Calculated properties

When interstitial nitrogen in MgCN2 (R-3m) is calculated with HSE06, the (+1/0) donor level above the valence band is 0.21 eV, the donor ionization energy (+1/0) is 4.87 eV, the acceptor ionization energy (0/−1) is 2.49 eV, the (0/−1) acceptor level below the conduction band is 2.59 eV, the (−1/−3) transition level above the valence band is 3.85 eV and the (−1/−3) transition level below the conduction band is 1.23 eV.